First-principles data

We ran PET-MAD-S 1.6 (machine-learned potential) on Pb3SnS2Se2 (#65) (at 6 GPa) and found that its average volume per atom is 25 Å³/atom. When CdZnSeTe (P3m1) (-1.5% biaxial strain in the (0001) plane) is calculated with PET-MAD-S 1.6 (machine-learned potential), the average volume per atom is 28 Å³/atom.